First-principles data

crystal & symmetry & case & functional & remark & energy relative to the Pm order with 44% unlike pairs [meV/atom] \\
\hline
ordered Ga$_{0.5}$Al$_{0.5}$P & Pm & ordered Pm structure with 56% unlike-atom pairs & PET-MAD-S 1.6 (machine-learned potential) & - & 0.378 \\
AlInN2 & P2/m & P2/m order with 56% unlike pairs & PBEsol+D3 & doubtful: it includes the strain energy of another functional's geometry & 12.40 \\
Ge$_{4}$SSe$_{2}$Te & Pm & ordered Pm structure with 67% unlike-atom pairs & r2SCAN & doubtful: it includes the strain energy of another functional's geometry & -0.612 \\